Computed values

K1 Se1 Si1 Te2 Tl1 (C2/m) was studied in r²SCAN+rVV10, where its theoretical direct gap Eg^dir equals 1.33 eV and its bandgap calculated with spin–orbit coupling (SOC) equals 1.23 eV.